First-principles data

Calculations on Zn3PtSc4 in P4/mmm, No. 123 with r2SCAN yield a C_abs/V of a small sphere in water (400–700 nm) of 21 μm²/μm³ and a C_abs/V of a small sphere in water (700–1350 nm) of 7.6 μm²/μm³.

Calculations on Al4Zn2Ba3 in C2/m, No. 12 with r2SCAN yield a C_abs/V of a small sphere in water (400–700 nm) of 17 μm²/μm³ and a C_abs/V of a small sphere in water (700–1350 nm) of 6.7 μm²/μm³.

Calculations on NiCa in P6_3/mmc, No. 194 with r²SCAN+rVV10 yield a C_abs/V of a small sphere in water (400–700 nm) of 23 μm²/μm³ and a C_abs/V of a small sphere in water (700–1350 nm) of 9.9 μm²/μm³.

Calculations on ordered Ba0.5Ca0.5Pt2 in F-43m, No. 216 with r2SCAN yield a C_abs/V of a small sphere in water (400–700 nm) of 20 μm²/μm³ and a C_abs/V of a small sphere in water (700–1350 nm) of 4.9 μm²/μm³.

With r2SCAN, we obtain for Ni2Ca3P3 in Cmcm, No. 63 a C_abs/V of a small sphere in water (400–700 nm) of 17 μm²/μm³ and a C_abs/V of a small sphere in water (700–1350 nm) of 12 μm²/μm³.

With r2SCAN, we obtain for MgRhSi in P4/nmm a C_abs/V of a small sphere in water (400–700 nm) of 21 μm²/μm³ and a C_abs/V of a small sphere in water (700–1350 nm) of 7.3 μm²/μm³.

With r2SCAN, we obtain for ordered VW0.5Mo1.5 in Cmmm, No. 65 a C_abs/V of a small sphere in water (400–700 nm) of 10 μm²/μm³ and a C_abs/V of a small sphere in water (700–1350 nm) of 3.8 μm²/μm³.

With r2SCAN, we obtain for Ga2Ag9Mg in P4/mmm, No. 123 a C_abs/V of a small sphere in water (400–700 nm) of 28 μm²/μm³ and a C_abs/V of a small sphere in water (700–1350 nm) of 1.2 μm²/μm³.

With r2SCAN, we obtain for TiTaN in P3m1 a C_abs/V of a small sphere in water (400–700 nm) of 14 μm²/μm³ and a C_abs/V of a small sphere in water (700–1350 nm) of 5.0 μm²/μm³.

With r2SCAN, we obtain for AlSc2YO in P4/mmm, No. 123 a C_abs/V of a small sphere in water (400–700 nm) of 18 μm²/μm³ and a C_abs/V of a small sphere in water (700–1350 nm) of 4.2 μm²/μm³.

Calculations on Rh12Zr2Si7 in P-3, No. 147 with r2SCAN yield a C_abs/V of a small sphere in water (400–700 nm) of 15 μm²/μm³ and a C_abs/V of a small sphere in water (700–1350 nm) of 3.9 μm²/μm³.

With r2SCAN, we obtain for PtCo3 in I4/mmm, No. 139 a C_abs/V of a small sphere in water (400–700 nm) of 13 μm²/μm³ and a C_abs/V of a small sphere in water (700–1350 nm) of 3.6 μm²/μm³.

Calculations on BaRuSi in Cmcm with r²SCAN+rVV10 yield a C_abs/V of a small sphere in water (400–700 nm) of 19 μm²/μm³ and a C_abs/V of a small sphere in water (700–1350 nm) of 11 μm²/μm³.

Calculations on ZnNi4 in R-3m, No. 166 with r2SCAN yield a C_abs/V of a small sphere in water (400–700 nm) of 16 μm²/μm³ and a C_abs/V of a small sphere in water (700–1350 nm) of 3.4 μm²/μm³.

With r2SCAN, we obtain for InZr4MgN2 in P-6m2, No. 187 a C_abs/V of a small sphere in water (400–700 nm) of 17 μm²/μm³ and a C_abs/V of a small sphere in water (700–1350 nm) of 5.6 μm²/μm³.

With r2SCAN, we obtain for Zn4Ag3Mg in Immm, No. 71 a C_abs/V of a small sphere in water (400–700 nm) of 12 μm²/μm³ and a C_abs/V of a small sphere in water (700–1350 nm) of 2.4 μm²/μm³.